Computed values

crystal & symmetry & method & calculated difference between the lowest direct and fundamental band gaps (E_dir − Eg) in DD-RSH-CAM [eV] \\
\hline
potassium tetrachloroiodate(III) & I4/mcm & DD-RSH-CAM with spin-orbit coupling & 0.00 \\